* a Si dangling bond (backed by three Si) near the interface of SiO2 on Si(001) (model 3), 0.8 Å into the Si from interface 2, total charge 0, reaction: Si• + H2 → Si-H + H: HISS (remark: one path at one site in one model; the end is hardly a minimum; the same calculation in HSE06 missed its lab check) formation energy of the final state from the neutral dangling bond and gas-phase H2 1.27 eV
* am-InGaZnO4, H atom (neighbours In at 1.92 Å (which has 5 O), In at 2.25 Å (5 O); nearest O at 2.75 and 2.80 Å) at an O vacancy holding one H (charge -1; as H on metal; the missing O was bonded to 3 In and 1 Ga; nearest metals In at 2.1 Å, In at 2.3 Å, Ga at 2.4 Å, In at 2.6 Å and Ga at 3.7 Å): r2SCAN meta-GGA (remark: such values missed their lab check, which had only other elements; a learned potential made the glass; metals trap two of the electrons, and in HSE06 such forms are almost never as stable as charge +1) ²H quadrupole coupling constant C_Q 0.028 MHz, quadrupolar asymmetry 0.57
* c-Si, Be_Si, total magnetization (μB): 1 for q = -1, 0 for q = -2: HSE06 hybrid DFT E(-2/-1) - E_VBM 0.40 eV, E_CBM - E(-2/-1) 0.74 eV
* [Cr(H2O)6]³⁺(aq) + HO2⁻(aq) ⇌ [Cr(HO2)(H2O)5]²⁺(aq) + H2O, ligand, in any protonation state: peroxide: LC-ωPBE-D3(BJ)/SMD//B3LYP-D4 with no outer waters (remark: the same calculation in ωB97M-V/SMD missed its lab check; the method's mean absolute error on like measurements is 8.8 log units) log stability constant (log₁₀ K) at 25 °C 22.8
* CuAu-I Ga0.5Al0.5As, Mo_Ga, atomically ordered alloy: r2SCAN meta-GGA (remark: this charge state isn't settled) molybdenum Bader net charge at a total defect charge of 0 0.83 e, molybdenum Bader net charge at a total defect charge of -1 0.70 e
* C (Fd-3m, no. 227), Li_C: r2SCAN meta-GGA d_NN(Li–C) at q = +1 1.72 angstrom, distance of the Li atom from the lattice site, charge +1 0.47 angstrom, d_NN(Li–C) at q = -2 1.69 angstrom, distance of the Li atom from the lattice site, charge -2 0.15 angstrom, d_NN(Li–C) at q = -3 1.71 angstrom, distance of the Li atom from the lattice site, charge -3 0.01 angstrom
* P21/c Hf0.25Zr0.75O2, no applied stress, one SQS realization with cell contents Zr24Hf8O64: r2SCAN+rVV10 mean q_B(Hf) 2.72 e, mean q_B(Zr) 2.68 e, mean q_B(O) -1.35 e
* a-InGaO (In:Ga = 1:2), O atom (bonded to 2 Ga; to 1 In and 2 Ga without the defect; 1.75 Å from the defect) at interstitial H (charge -1; as a hydroxyl; nearest metals In at 2.6 Å, In at 2.8 Å, Ga at 2.9 Å, Ga at 3.0 Å and Ga at 3.4 Å): r2SCAN meta-GGA (remark: such values missed their lab check; a learned potential made the glass; metals trap two of the electrons, and in HSE06 such forms are almost never as stable as charge +1) electric quadrupole coupling constant C_Q of the O-17 nucleus 4.18 MHz, quadrupolar asymmetry 0.61
* O-deficient, Ca-doped monoclinic HfO2 (P21/c), 3.12% of cation sites holding Ca and 1.56% of O sites empty for charge neutrality, coherent with the (111) plane of the polar phase at +2% biaxial strain, in its own most stable orientation, one SQS supercell (Hf31CaO63): r2SCAN+rVV10 (remark: not checked against measurements) relative energy (polar Pca2_1 film = 0) -9.1 meV per formula unit
* rutile TiO2 supercell (8 formula units) with 1 Gd and 1 Ta substituting for Ti atoms, lowest-energy configuration in the search, zero-stress geometry, symmetry P1, a ≤ b along the parent rutile axes: r2SCAN+rVV10 (remark: not checked against measurements; undoped rutile TiO2 comes out much too soft; includes local shifts around the defects) avg. Ti polar shift ∥ a 0.058 angstrom, mean Ti polar displacement along the b axis 0.016 angstrom, average Ti polar off-centering along c 0.014 angstrom
* gaseous PO⁻, triplet, anion of: phosphorus monoxide: ωB97M-V//ωB97X-D3(BJ) (remark: the singlet is spin-contaminated, so the true gap is probably about twice this) singlet–triplet splitting ΔE_ST (singlet minus triplet, no ZPE) 0.27 eV
* In-Ga-Zn oxide (amorphous, 1:3:2 metal atomic ratio), Ga atom (bonded to 4 O; 3.03 Å from the defect) at an O vacancy (charge +2; the missing O was bonded to 2 In and 1 Ga; nearest metals Ga at 2.0 Å, Ga at 2.4 Å, In at 2.4 Å, In at 3.0 Å and Ga at 3.0 Å): HSE06 on r2SCAN geometries (remark: such values missed their lab check; a learned potential made the glass; includes a lasting rearrangement of the glass) ⁷¹Ga quadrupolar coupling constant C_Q 15.6 MHz